{"formula": "monoclinic tin tantalum oxide (SnTaO3)", "sg": "No. 5", "xc": "r²SCAN", "mean Sn–neighbor distance (2 nearest neighbors) [Å]": 2.299}
{"formula": "triclinic GeSnSiC3", "sg": "No. 1", "xc": "r²SCAN", "mean Sn–neighbor distance (2 nearest neighbors) [Å]": 2.201}
{"formula": "triclinic Ge2Sn3SiC6", "sg": "No. 1", "xc": "r²SCAN", "mean Sn–neighbor distance (2 nearest neighbors) [Å]": 2.207}